Relaxed structures from a DFT study of Ge on Ga's site at the threading edge (a-type) dislocation in GaN (P63mc)

They can include metastable forms and reference structures, such as a clean host or a free molecule. Learned potentials proposed many of the starting structures, and made any amorphous part.

The defect in the dipole's cell (Ga339GeN340, charge +1), relaxed in r2SCAN:
680
Lattice="27.1075 0 -0.0001 1.6682 27.6389 -0.0003 0 0 10.3674" pbc="T T T"
Ga 19.482 0.196 0
Ga 22.839 0.234 -0.001
Ga 16.121 0.286 0
Ga 26.236 0.382 0
Ga 12.719 0.481 0
Ga 2.539 0.554 0
Ga 5.942 0.696 0
Ga 9.315 0.669 0
Ga 9.15 14.635 0
Ga 13.756 17.233 0.005
Ga 4.514 17.373 0.005
Ga 7.617 17.407 0.013
Ga 10.701 17.358 0.014
Ga 18.452 19.75 0
Ga 23.86 19.728 -0.001
Ga 26.871 19.94 0
Ga 15.441 19.964 0.002
Ga 2.872 20.087 0.001
Ga 12.359 20.119 0.014
Ga 6.013 20.184 0.013
Ge 9.196 20.173 0.003
Ga 21.133 22.329 0.043
Ga 24.715 22.53 0.003
Ga 17.574 22.564 0.004
Ga 28.106 22.722 -0.001
Ga 14.206 22.769 0.002
Ga 4.315 22.857 0.002
Ga 7.589 22.914 0.012
Ga 10.918 22.884 0.011
Ga 19.439 25.135 0.006
Ga 22.846 25.111 0.005
Ga 16.016 25.346 0.003
Ga 26.276 25.283 0.002
Ga 2.57 25.461 0.001
Ga 12.627 25.533 0.001
Ga 5.942 25.59 0
Ga 9.282 25.621 0.004
Ga 21.162 19.18 0.123
N 18.024 8.425 1.944
N 21.158 8.38 1.943
N 24.297 8.43 1.943
N 14.928 8.563 1.944
N 27.404 8.573 1.942
N 3.318 8.8 1.934
N 11.912 8.778 1.937
N 6.135 9.197 1.885
N 9.095 9.176 1.889
N 19.625 11.174 1.935
N 22.693 11.173 1.934
N 16.584 11.306 1.938
N 25.739 11.305 1.935
N 1.626 11.538 1.935
N 13.596 11.531 1.938
N 4.561 11.833 1.921
N 10.666 11.819 1.924
N 7.618 11.945 1.918
N 21.158 13.918 1.923
N 18.142 14.032 1.929
N 24.177 14.022 1.927
N 15.174 14.288 1.938
N 27.149 14.283 1.935
N 3.021 14.527 1.934
N 12.199 14.526 1.937
N 6.073 14.664 1.933
N 9.158 14.662 1.936
N 19.673 16.714 1.912
N 22.644 16.698 1.909
N 16.75 17.039 1.936
N 25.567 17.021 1.933
N 1.456 17.246 1.939
N 13.757 17.257 1.944
N 4.515 17.388 1.944
N 7.616 17.435 1.946
N 10.707 17.392 1.946
N 21.164 19.48 1.915
N 18.417 19.778 1.93
N 23.897 19.755 1.927
N 15.419 19.977 1.941
N 26.892 19.951 1.938
N 2.884 20.089 1.945
N 9.193 20.173 1.887
N 19.481 0.17 1.967
N 22.837 0.203 1.966
N 16.123 0.256 1.967
N 26.236 0.344 1.963
N 12.721 0.447 1.967
N 2.539 0.517 1.964
N 9.316 0.642 1.971
N 5.942 0.669 1.97
N 17.839 2.917 1.961
N 21.154 2.889 1.959
N 24.484 2.947 1.959
N 14.497 3.032 1.963
N 0.752 3.083 1.96
N 11.095 3.233 1.968
N 4.17 3.272 1.966
N 7.635 3.445 1.981
N 19.527 5.624 1.954
N 22.787 5.631 1.953
N 16.263 5.696 1.956
N 26.069 5.716 1.955
N 12.961 5.848 1.962
N 2.288 5.877 1.959
N 9.558 6.121 1.973
N 5.705 6.151 1.971
N 12.332 20.11 1.95
N 6.033 20.169 1.951
N 21.132 22.316 2.001
N 17.564 22.539 1.968
N 24.723 22.503 1.967
N 14.187 22.746 1.962
N 28.118 22.698 1.958
N 4.33 22.832 1.959
N 7.613 22.889 1.96
N 10.891 22.861 1.961
N 19.44 25.11 1.976
N 22.844 25.084 1.976
N 26.277 25.247 1.966
N 16.013 25.312 1.968
N 2.574 25.425 1.962
N 12.623 25.505 1.965
N 5.945 25.56 1.963
N 9.281 25.594 1.967
Ga 19.491 2.022 2.591
Ga 16.149 2.108 2.591
Ga 22.827 2.052 2.59
Ga 26.198 2.183 2.591
Ga 12.761 2.297 2.593
Ga 2.495 2.36 2.593
Ga 5.927 2.533 2.597
Ga 9.335 2.508 2.597
Ga 21.158 4.732 2.589
Ga 17.879 4.761 2.589
Ga 24.446 4.788 2.588
Ga 0.662 4.92 2.589
Ga 14.578 4.875 2.59
Ga 4.056 5.111 2.594
Ga 11.204 5.076 2.595
Ga 7.643 5.313 2.633
Ga 16.43 7.535 2.591
Ga 19.577 7.464 2.589
Ga 22.743 7.47 2.588
Ga 25.899 7.553 2.589
Ga 1.9 7.699 2.59
Ga 13.331 7.675 2.592
Ga 4.91 7.912 2.59
Ga 10.319 7.888 2.592
Ga 21.159 10.211 2.588
Ga 18.069 10.259 2.589
Ga 24.253 10.263 2.588
Ga 15.021 10.402 2.59
Ga 27.308 10.411 2.588
Ga 3.195 10.638 2.585
Ga 12.03 10.62 2.587
Ga 6.112 10.983 2.585
Ga 9.113 10.968 2.587
Ga 19.623 12.994 2.585
Ga 22.694 12.993 2.584
Ga 16.59 13.137 2.587
Ga 25.734 13.135 2.585
Ga 1.605 13.379 2.585
Ga 13.615 13.373 2.587
Ga 4.577 13.64 2.589
Ga 10.646 13.628 2.592
Ga 7.613 13.739 2.591
Ga 21.156 15.72 2.578
Ga 18.128 15.849 2.582
Ga 24.191 15.836 2.58
Ga 15.19 16.13 2.588
Ga 27.134 16.124 2.585
Ga 12.203 16.346 2.596
Ga 3.018 16.35 2.591
Ga 6.068 16.474 2.596
Ga 9.151 16.471 2.602
Ga 19.71 18.521 2.566
Ga 22.607 18.5 2.564
Ga 16.854 18.883 2.588
Ga 25.461 18.862 2.585
Ga 1.369 19.079 2.589
Ga 13.847 19.089 2.596
Ga 4.467 19.213 2.595
Ga 10.765 19.209 2.594
Ga 7.595 19.252 2.593
Ga 19.221 21.493 2.577
Ga 23.067 21.46 2.577
Ga 15.81 21.783 2.583
Ga 26.49 21.75 2.58
Ga 2.703 21.912 2.587
Ga 12.513 21.939 2.597
Ga 5.977 22.002 2.598
Ga 9.243 22.029 2.589
Ga 21.139 24.184 2.591
Ga 24.603 24.334 2.589
Ga 17.68 24.375 2.59
Ga 28.02 24.526 2.589
Ga 14.278 24.584 2.591
Ga 4.284 24.67 2.591
Ga 7.616 24.739 2.595
Ga 10.934 24.711 2.594
Ga 22.831 26.947 2.591
Ga 19.458 26.974 2.591
Ga 26.233 27.088 2.591
Ga 16.055 27.16 2.592
Ga 2.534 27.262 2.592
Ga 5.932 27.411 2.592
Ga 12.653 27.358 2.592
Ga 9.291 27.45 2.593
Ga 7.608 8.455 2.715
N 21.158 4.747 4.546
N 17.881 4.775 4.547
N 24.444 4.806 4.546
N 0.657 4.941 4.547
N 16.437 7.531 4.536
N 19.579 7.465 4.536
N 22.741 7.472 4.535
N 25.891 7.551 4.533
N 1.881 7.689 4.529
N 13.349 7.663 4.532
N 4.874 7.885 4.519
N 10.352 7.862 4.522
N 7.606 8.161 4.508
N 18.062 10.248 4.53
N 21.159 10.205 4.529
N 24.259 10.253 4.529
N 15.012 10.384 4.531
N 27.317 10.395 4.528
N 3.205 10.62 4.525
N 12.02 10.601 4.528
N 6.127 10.944 4.503
N 9.098 10.926 4.506
N 19.614 12.979 4.522
N 22.701 12.978 4.521
N 16.57 13.116 4.526
N 25.752 13.114 4.523
N 1.624 13.359 4.528
N 13.596 13.353 4.531
N 4.595 13.621 4.522
N 10.629 13.609 4.525
N 7.614 13.723 4.52
N 21.154 15.696 4.507
N 18.104 15.821 4.513
N 24.212 15.809 4.511
N 15.174 16.11 4.531
N 27.147 16.103 4.527
N 3.033 16.336 4.531
N 12.185 16.336 4.536
N 6.08 16.47 4.534
N 9.147 16.467 4.538
N 22.637 18.444 4.476
N 19.675 18.463 4.48
N 25.455 18.842 4.526
N 16.857 18.861 4.529
N 1.371 19.067 4.536
N 13.839 19.078 4.542
N 4.478 19.21 4.542
N 10.742 19.217 4.533
N 7.618 19.262 4.533
N 9.244 22.008 4.54
N 19.49 2.043 4.555
N 16.146 2.131 4.556
N 22.829 2.076 4.553
N 26.2 2.214 4.552
N 12.757 2.324 4.559
N 2.497 2.391 4.557
N 9.332 2.528 4.568
N 5.929 2.554 4.567
N 14.583 4.892 4.55
N 4.051 5.136 4.557
N 11.206 5.099 4.559
N 7.64 5.324 4.592
N 19.211 21.518 4.565
N 23.069 21.49 4.564
N 15.808 21.79 4.555
N 26.486 21.763 4.553
N 2.705 21.923 4.551
N 12.507 21.942 4.557
N 5.986 22.007 4.555
N 21.137 24.194 4.573
N 17.675 24.405 4.561
N 24.604 24.368 4.559
N 14.272 24.605 4.557
N 28.023 24.555 4.554
N 4.29 24.691 4.554
N 7.62 24.746 4.556
N 10.931 24.718 4.557
N 19.456 26.995 4.562
N 22.831 26.969 4.561
N 26.236 27.121 4.556
N 16.049 27.189 4.559
N 2.539 27.295 4.555
N 5.937 27.434 4.558
N 12.647 27.38 4.56
N 9.29 27.467 4.56
Ga 19.482 0.196 5.184
Ga 22.839 0.234 5.183
Ga 16.122 0.286 5.184
Ga 26.236 0.382 5.183
Ga 12.72 0.482 5.184
Ga 2.538 0.555 5.183
Ga 5.941 0.696 5.184
Ga 9.316 0.67 5.184
Ga 17.84 2.938 5.181
Ga 21.155 2.91 5.18
Ga 24.485 2.974 5.179
Ga 0.75 3.116 5.179
Ga 14.498 3.059 5.18
Ga 4.169 3.308 5.18
Ga 11.095 3.266 5.18
Ga 7.634 3.458 5.182
Ga 19.53 5.634 5.178
Ga 22.787 5.642 5.177
Ga 16.269 5.704 5.176
Ga 26.064 5.728 5.175
Ga 2.28 5.89 5.17
Ga 12.969 5.857 5.172
Ga 9.556 6.144 5.169
Ga 5.705 6.18 5.168
Ga 18.026 8.417 5.179
Ga 21.159 8.376 5.178
Ga 24.296 8.424 5.178
Ga 14.933 8.546 5.181
Ga 27.399 8.56 5.178
Ga 3.308 8.777 5.177
Ga 11.92 8.752 5.18
Ga 6.163 9.139 5.156
Ga 9.062 9.116 5.159
Ga 19.621 11.158 5.179
Ga 22.697 11.159 5.178
Ga 16.576 11.284 5.18
Ga 25.749 11.286 5.178
Ga 1.634 11.514 5.176
Ga 13.587 11.503 5.179
Ga 4.578 11.801 5.174
Ga 10.646 11.785 5.176
Ga 7.616 11.915 5.173
Ga 21.158 13.895 5.177
Ga 18.129 14.005 5.179
Ga 24.192 13.997 5.178
Ga 15.161 14.261 5.179
Ga 27.163 14.259 5.176
Ga 3.034 14.502 5.18
Ga 12.185 14.496 5.183
Ga 6.076 14.643 5.182
Ga 9.15 14.638 5.183
Ga 19.659 16.668 5.176
Ga 22.658 16.654 5.175
Ga 16.745 17.015 5.178
Ga 25.574 17 5.176
Ga 1.459 17.227 5.182
Ga 13.756 17.233 5.185
Ga 4.513 17.373 5.185
Ga 7.611 17.424 5.186
Ga 10.706 17.376 5.187
Ga 23.86 19.728 5.182
Ga 18.454 19.75 5.184
Ga 26.869 19.941 5.183
Ga 15.445 19.964 5.186
Ga 2.869 20.088 5.186
Ga 12.346 20.105 5.186
Ga 6.025 20.171 5.185
Ga 9.195 20.176 5.18
Ga 21.133 22.329 5.226
Ga 24.715 22.531 5.187
Ga 17.574 22.565 5.188
Ga 28.106 22.722 5.183
Ga 14.202 22.767 5.185
Ga 4.319 22.856 5.185
Ga 7.611 22.911 5.183
Ga 10.896 22.882 5.183
Ga 19.439 25.135 5.19
Ga 22.846 25.111 5.189
Ga 16.015 25.346 5.186
Ga 26.275 25.283 5.186
Ga 2.571 25.46 5.185
Ga 12.627 25.535 5.185
Ga 5.942 25.591 5.185
Ga 9.282 25.623 5.185
Ga 21.163 19.18 5.307
N 22.837 0.203 7.149
N 26.236 0.344 7.147
N 2.539 0.517 7.148
N 17.839 2.917 7.144
N 21.154 2.889 7.143
N 24.484 2.947 7.143
N 14.497 3.032 7.147
N 0.752 3.083 7.144
N 19.527 5.624 7.137
N 22.788 5.631 7.137
N 16.263 5.696 7.14
N 26.069 5.716 7.138
N 12.961 5.848 7.145
N 2.288 5.877 7.143
N 18.024 8.425 7.128
N 21.158 8.38 7.127
N 24.297 8.43 7.127
N 14.928 8.563 7.128
N 27.404 8.573 7.126
N 3.318 8.8 7.117
N 11.912 8.778 7.121
N 6.135 9.197 7.069
N 9.095 9.176 7.072
N 19.625 11.174 7.119
N 22.693 11.173 7.118
N 16.585 11.306 7.122
N 25.739 11.305 7.119
N 1.626 11.538 7.119
N 13.596 11.531 7.122
N 4.561 11.833 7.105
N 10.666 11.819 7.108
N 7.618 11.945 7.102
N 21.158 13.918 7.107
N 18.142 14.031 7.113
N 24.177 14.022 7.11
N 15.174 14.288 7.122
N 27.149 14.283 7.119
N 3.021 14.527 7.118
N 12.199 14.526 7.122
N 6.073 14.664 7.119
N 9.158 14.662 7.12
N 19.673 16.714 7.095
N 22.644 16.698 7.093
N 16.75 17.039 7.12
N 25.567 17.021 7.116
N 1.456 17.246 7.123
N 13.759 17.256 7.126
N 4.514 17.387 7.126
N 7.614 17.441 7.134
N 10.709 17.397 7.134
N 21.164 19.48 7.1
N 18.417 19.778 7.114
N 23.897 19.755 7.111
N 15.42 19.977 7.127
N 26.892 19.951 7.122
N 2.884 20.089 7.131
N 12.33 20.107 7.137
N 6.036 20.166 7.139
N 9.193 20.174 7.13
N 14.187 22.746 7.145
N 28.118 22.698 7.142
N 4.33 22.832 7.142
N 7.619 22.888 7.148
N 10.885 22.86 7.149
N 26.277 25.247 7.149
N 2.575 25.425 7.146
N 5.946 25.56 7.148
N 9.281 25.595 7.149
N 19.481 0.17 7.151
N 16.123 0.256 7.151
N 12.721 0.447 7.151
N 9.316 0.643 7.155
N 5.942 0.669 7.154
N 11.095 3.233 7.152
N 4.17 3.272 7.15
N 7.635 3.445 7.165
N 9.558 6.121 7.157
N 5.705 6.151 7.155
N 21.132 22.316 7.185
N 17.564 22.539 7.152
N 24.723 22.503 7.15
N 19.439 25.11 7.16
N 22.844 25.084 7.159
N 16.013 25.312 7.152
N 12.622 25.504 7.15
Ga 19.71 18.521 7.75
Ga 22.607 18.5 7.747
Ga 19.491 2.022 7.774
Ga 16.149 2.108 7.775
Ga 22.827 2.052 7.774
Ga 26.198 2.183 7.775
Ga 12.761 2.297 7.777
Ga 2.495 2.36 7.777
Ga 5.927 2.533 7.78
Ga 9.335 2.508 7.781
Ga 21.158 4.731 7.772
Ga 17.879 4.76 7.773
Ga 24.446 4.788 7.772
Ga 0.662 4.919 7.772
Ga 14.578 4.875 7.773
Ga 4.056 5.111 7.777
Ga 11.204 5.076 7.778
Ga 7.643 5.314 7.817
Ga 16.43 7.535 7.774
Ga 19.577 7.464 7.773
Ga 22.743 7.47 7.772
Ga 25.899 7.553 7.773
Ga 1.9 7.699 7.774
Ga 13.331 7.675 7.776
Ga 4.91 7.912 7.774
Ga 10.319 7.888 7.776
Ga 21.159 10.211 7.771
Ga 18.069 10.259 7.773
Ga 24.253 10.263 7.772
Ga 15.021 10.402 7.774
Ga 27.308 10.411 7.772
Ga 3.195 10.638 7.769
Ga 12.03 10.62 7.771
Ga 6.112 10.983 7.769
Ga 9.113 10.968 7.77
Ga 19.623 12.994 7.769
Ga 22.694 12.993 7.768
Ga 16.59 13.137 7.771
Ga 25.734 13.135 7.769
Ga 1.605 13.379 7.768
Ga 13.616 13.373 7.771
Ga 4.577 13.64 7.772
Ga 10.646 13.629 7.774
Ga 7.613 13.739 7.773
Ga 21.156 15.72 7.762
Ga 18.128 15.849 7.765
Ga 24.191 15.836 7.763
Ga 15.19 16.13 7.77
Ga 27.134 16.124 7.768
Ga 12.202 16.349 7.774
Ga 3.018 16.35 7.773
Ga 6.069 16.478 7.774
Ga 9.151 16.474 7.774
Ga 16.854 18.883 7.771
Ga 25.462 18.862 7.769
Ga 1.37 19.079 7.772
Ga 13.844 19.089 7.773
Ga 4.471 19.212 7.772
Ga 10.746 19.223 7.757
Ga 7.615 19.265 7.756
Ga 19.22 21.493 7.761
Ga 23.067 21.46 7.761
Ga 15.809 21.783 7.766
Ga 26.49 21.75 7.764
Ga 2.703 21.912 7.77
Ga 12.51 21.938 7.769
Ga 5.979 22.001 7.771
Ga 9.242 22.004 7.753
Ga 21.139 24.184 7.775
Ga 24.603 24.334 7.773
Ga 17.68 24.375 7.773
Ga 28.02 24.526 7.773
Ga 14.277 24.584 7.773
Ga 4.284 24.67 7.774
Ga 7.618 24.736 7.772
Ga 10.932 24.707 7.772
Ga 22.831 26.947 7.775
Ga 19.458 26.973 7.775
Ga 26.233 27.088 7.775
Ga 16.055 27.16 7.775
Ga 2.534 27.262 7.775
Ga 5.933 27.41 7.775
Ga 9.291 27.45 7.776
Ga 12.652 27.357 7.775
Ga 7.608 8.455 7.899
N 19.49 2.042 9.738
N 16.146 2.131 9.739
N 22.829 2.076 9.737
N 26.2 2.214 9.736
N 12.756 2.323 9.742
N 2.498 2.39 9.74
N 21.158 4.746 9.73
N 17.881 4.775 9.731
N 24.444 4.806 9.729
N 0.657 4.941 9.731
N 14.582 4.892 9.734
N 4.052 5.136 9.741
N 11.206 5.099 9.743
N 16.437 7.531 9.719
N 19.579 7.465 9.72
N 22.741 7.472 9.719
N 25.891 7.551 9.717
N 1.881 7.689 9.713
N 13.349 7.663 9.716
N 4.874 7.886 9.703
N 10.352 7.862 9.706
N 7.606 8.162 9.691
N 18.062 10.248 9.714
N 21.159 10.205 9.713
N 24.259 10.254 9.712
N 15.011 10.384 9.715
N 27.317 10.395 9.712
N 3.205 10.621 9.709
N 12.02 10.601 9.712
N 6.127 10.945 9.686
N 9.098 10.928 9.689
N 19.614 12.979 9.705
N 22.701 12.979 9.705
N 16.57 13.116 9.709
N 25.752 13.114 9.707
N 1.624 13.359 9.711
N 13.595 13.355 9.714
N 4.596 13.624 9.705
N 10.629 13.611 9.708
N 7.613 13.725 9.703
N 21.154 15.696 9.691
N 18.103 15.821 9.697
N 24.212 15.809 9.695
N 15.171 16.111 9.714
N 27.148 16.104 9.711
N 3.036 16.337 9.715
N 12.181 16.346 9.717
N 6.085 16.48 9.715
N 9.146 16.468 9.716
N 22.637 18.444 9.66
N 19.673 18.463 9.664
N 25.456 18.842 9.71
N 16.852 18.861 9.713
N 1.375 19.066 9.72
N 13.825 19.076 9.723
N 4.491 19.209 9.724
N 10.698 19.247 9.747
N 7.665 19.291 9.747
N 19.21 21.517 9.749
N 23.069 21.49 9.748
N 15.807 21.789 9.739
N 26.487 21.762 9.736
N 2.706 21.922 9.734
N 12.507 21.942 9.735
N 5.984 22.007 9.733
N 17.674 24.404 9.744
N 24.604 24.367 9.743
N 14.271 24.605 9.74
N 28.024 24.555 9.737
N 4.291 24.69 9.737
N 7.627 24.735 9.737
N 10.923 24.706 9.738
N 19.455 26.994 9.746
N 22.831 26.969 9.745
N 26.236 27.121 9.739
N 16.048 27.189 9.742
N 2.54 27.294 9.739
N 5.94 27.43 9.741
N 12.644 27.376 9.743
N 9.29 27.464 9.743
N 9.331 2.527 9.751
N 5.929 2.553 9.751
N 7.64 5.324 9.775
N 9.241 21.947 9.755
N 21.137 24.194 9.757
Ga 6.163 9.139 10.34
Ga 9.062 9.117 10.343
Ga 17.84 2.938 10.364
Ga 21.155 2.91 10.364
Ga 24.485 2.974 10.363
Ga 0.75 3.116 10.363
Ga 14.498 3.058 10.364
Ga 4.169 3.308 10.364
Ga 11.095 3.266 10.364
Ga 7.634 3.458 10.366
Ga 19.53 5.634 10.361
Ga 22.787 5.642 10.36
Ga 16.269 5.704 10.36
Ga 26.064 5.728 10.358
Ga 2.28 5.89 10.354
Ga 12.969 5.857 10.356
Ga 9.556 6.144 10.353
Ga 5.705 6.18 10.352
Ga 18.026 8.417 10.363
Ga 21.159 8.376 10.362
Ga 24.296 8.424 10.362
Ga 14.933 8.546 10.364
Ga 27.399 8.56 10.362
Ga 3.308 8.777 10.361
Ga 11.92 8.753 10.364
Ga 19.621 11.158 10.363
Ga 22.697 11.159 10.362
Ga 16.576 11.285 10.364
Ga 25.749 11.286 10.362
Ga 1.634 11.514 10.36
Ga 13.586 11.504 10.363
Ga 4.579 11.803 10.357
Ga 10.647 11.786 10.36
Ga 7.615 11.916 10.357
Ga 21.158 13.896 10.361
Ga 18.128 14.005 10.363
Ga 24.192 13.997 10.361
Ga 15.161 14.261 10.363
Ga 27.163 14.258 10.36
Ga 3.034 14.503 10.364
Ga 12.185 14.498 10.366
Ga 6.077 14.645 10.365
Ga 19.658 16.667 10.36
Ga 22.658 16.654 10.359
Ga 16.744 17.015 10.362
Ga 25.575 17 10.36
Ga 1.46 17.226 10.366
